Calculated properties

rev-vdW-DF2 run on pristine m-HfO2(-111), ordered monolayer of the thiol C11H22S (R-SH → RS* + H*, R = undec-10-enyl, H* on a surface anion), 2.29 molecules/nm², 1 per cell (remark: this kind of calculation missed its lab check; such tilts were far too large) finished: angle between the chain axis and the surface normal = 68 °
rev-vdW-DF2 run on anatase-type TiO2 with a clean exposed (101) plane, ordered monolayer of the alcohol C8H18O (R-OH → RO* + H*, R = octyl, H* on a surface anion), 2.58 molecules/nm², 1 per cell (remark: this kind of calculation missed its lab check; such tilts were far too large; protons moved, so the layer isn't quite the equation's product) finished: angle between the chain axis and the surface normal = 64 °
rev-vdW-DF2 run on bare Mo(110), ordered monolayer of the thiol C6H5F9S (R-SH → RS* + ½ H2, R = 1H,1H,2H,2H-perfluorohexyl), 2.86 molecules per nm², 1 per cell (remark: this kind of calculation missed its lab check; such tilts were far too large) finished: angle between the chain axis and the surface normal = 52 °